First-principles data

Calculations on substitutional N on an O site near the amorphous Al2O3/amorphous InGaZn4O7 interface (at a depth of 0.8 Å in amorphous Al2O3 from interface 1, with 2 Al and 1 Zn nearest neighbors) with HSE06 hybrid DFT (remark: one site in one model; this method missed its lab check) yield a vertical transition level relative to the a-InGaZn4O7 valence band maximum, q = -1 → 0 of 0.92 eV, a lattice relaxation energy following the vertical -1 → 0 transition of 1.30 eV and a ΔQ between the relaxed geometries of charge states 0 and -1 of 3.0 amu^½ Å.

With HSE06 hybrid DFT, we obtain for extra O atom at an interstitial site near the amorphous HfO2/amorphous InGaZn4O7 interface (amorphous HfO2 layer, 0.1 Å away from interface 2, bonded to 1 oxygen when the charge is +2, and to 2 hafnium and 1 indium when it is -2) (remark: one site in one model; this method missed its lab check; includes rebonding) a vertical transition level relative to the a-InGaZn4O7 valence band maximum, q = +1 → 0 of 3.29 eV, a lattice relaxation energy following the vertical +1 → 0 transition of 1.57 eV and a ΔQ between the relaxed geometries of charge states +1 and 0 of 20.4 amu^½ Å.